First-principles data

BEEF-vdW gives rhombohedral CB4Cl6O (R3m) (at 1.5 GPa) (remark: doubtful) a harmonic mean of the directional hole effective masses of 6.661 m₀.
PBEsol predicts that trigonal K2SrMnV2O8 (P-3m1) has a magnetic moment per atom of 0.36 μ_B/atom.
MACE-MPA-0 (machine-learned potential) gives orthorhombic CuCo5 (Cmmm) a lowest zone-center optical phonon frequency (negative if imaginary) of 145.5 cm⁻¹.
MACE-MPA-0 (machine-learned potential) predicts that monoclinic Mg2Al2MnS6 (C2/m) has an isotropic shear modulus μ (Hill approximation) of 42.02 GPa, a Young's modulus E in the Hill approximation of 103.9 GPa, a Poisson's ratio (Hill) of 0.237, a polycrystalline longitudinal sound velocity of 6.458 km/s, a polycrystalline transverse sound velocity of 3.794 km/s and a Debye temperature (elastic) of 476.9 K.
PET-OMat-S (machine-learned potential) gives monoclinic Co3PtNi2 (P2/m) a cell volume per atom of 11.8 Å³ per atom.
r²SCAN predicts that rhombohedral Ca2ZnSO6 (R-3) has a CBM effective mass of 0.52 m₀.
rMS-RPBEl gives tetragonal Ag8Ni (I4/mmm) a density of electronic states g(E) within roughly 0.2 eV on either side of the Fermi level of 0.328 states/eV per atom.
r²SCAN predicts that kesterite Cu2ZnSiS4 has a Debye temperature (elastic) of 394.0 K.
r²SCAN predicts that GaAlPSb (P3m1) (+1.12% shear strain between [0001] and [11-20]) has a strain energy of 0.301 meV per atom and a shear stress component of 0.350 GPa.
HISS gives monoclinic MnCr2Co3 (C2/m) a cell volume per atom of 10.1 Å³ per atom.
PET-OMat-S (machine-learned potential) predicts that BaZnBiH (P3m1) (on the lattice of SrZnBiH) has an isotropic shear modulus μ (Hill approximation) of 30.91 GPa, a Young's modulus E in the Hill approximation of 77.61 GPa, a C11 of 113.0 GPa, a C12 of 36.32 GPa, a C13 of 33.34 GPa and a C33 of 63.36 GPa.
rev-vdW-DF2 predicts that monoclinic C6H4N2Se (P21/c) (at 1.5 GPa) has a CBM effective mass of 2.59 m₀.
r²SCAN predicts that hexagonal Hf3GeN2 (P63/mmc) has a formation energy per atom of -1.49 eV/atom.
LDA predicts that rhombohedral TiNBr (R-3m) (+1.5% biaxial strain in the (0001) plane, other dimensions held) has a CBM effective mass of 1.38 m₀.
r²SCAN gives orthorhombic LaInO3 (-1.2% biaxial strain in the (001) plane) a CBM effective mass of 0.48 m₀.
PBEsol gives tetragonal CsRb2IrO4 (I-4m2) a formation energy per atom of -1.25 eV/atom.
rVV10 gives trigonal SnTaSTe3 (P3m1) a cell volume per atom of 28.5 Å³ per atom.
HSE06 predicts that orthorhombic MnFe2Pb3 (Cmmm) has a bulk modulus of 56 GPa.
r²SCAN predicts that WP2 (Cmc21) (+4.5% shear strain between [001] and [100]) has a mean nearest-neighbour distance of 2.252 angstrom, a shortest P–X distance (X in the first shell) of 2.152 angstrom and a distance from P to its farthest first-shell neighbor of 2.152 angstrom.
PET-MAD-S 1.6 (machine-learned potential) gives hexagonal Ti2NbCu6 (P6/mmm) a bulk modulus of 132 GPa.
r²SCAN+rVV10 gives Na2IrF6 (P-31m) (at 10 GPa) (remark: doubtful: the run may have ended in a false, metastable or unconverged electronic or spin state) a cell volume per atom of 11.2 Å³ per atom.
PBEsol predicts that Ti3Co5 (P4/mmm) has a polycrystalline transverse sound velocity of 3.062 km/s and a Debye temperature (elastic) of 445.2 K.
PBEsol gives trigonal SrFeRuO6 (P312) (remark: doubtful) a magnetic moment per atom of 0.00 μ_B/atom.
r²SCAN gives orthorhombic BeMg3TeS3 (Amm2) a CBM effective mass of 0.35 m₀.
SevenNet-l3i5 (machine-learned potential) predicts that Y2Pt4PbGa (P-31m) has a cell volume per atom of 20.4 Å³ per atom.
PBEsol gives orthorhombic BaCu3O4 (Cmmm) a density of electronic states g(E) within roughly 0.2 eV on either side of the Fermi level of 0.338 states/eV per atom and a near-EF spin polarization of 1.70 %.
LDA predicts that tetragonal Cu2CoHfSe4 (I-42m) has a magnetic moment per atom of 0.38 μ_B/atom.
WC gives triclinic AgSnCl3 (P1) a CBM effective mass of 1.04 m₀.
PET-OMat-S (machine-learned potential) gives cubic Ta7Ni (Im-3m) (remark: without LO-TO splitting) a highest Γ-point phonon frequency of 176 cm⁻¹.
r²SCAN+D3(BJ) predicts that monoclinic In4S2Se3Te (Pm) has a calculated band gap of 0.26 eV.
PBEsol gives orthorhombic Nb2Ga3 (Cmcm) a formation energy per atom of -0.18 eV/atom.
rVV10 predicts that monoclinic SiS (C2/m) has a ⟨d⟩ from the S site to its 2 NNs of 2.185 angstrom.